Calculated properties

Within r2SCAN+rVV10, LaRuH4 (space group Cmcm, No. 63) is found to have a largest intraband plasma frequency of 5.38 eV and a ratio of the highest to the intermediate plasma energy ħω_p of 3.6.
Within r2SCAN+rVV10, Lu4ReTe2 (space group I4/mcm, No. 140) is found to have a largest intraband plasma frequency of 3.94 eV and a ratio of the highest to the intermediate plasma energy ħω_p of 4.5.